Calculated properties

PBE+D3(BJ) run on SnSSe (space group P3m1), N dopant on a S site (N_S) (site 2 of 3), 1 out of 12 finished: energy of substitution = 3.14 eV